Computed values

HSE06 on r2SCAN geometries gives the recoil ejection of Hf(NH2) from the surface of aminated m-HfO<sub>2</sub>(001) surface, with 3.8 nm⁻² bridging NH<sub>2</sub> and 3.8 nm⁻² bridging OH (Hf(NH<sub>2</sub>) with its shared ligands kicked outward normal to the surface, its Hf bonded to 5 surface O atoms and its N atoms making 1 bonds to surface Hf, Hf 2.15 Å under the uppermost atom, 1.06 nm², 0 K) (remark: not checked against measurements) an E<sub>removal</sub> (neutral Hf(NH<sub>2</sub>) to infinite separation, unrelaxed) of 20.44 eV.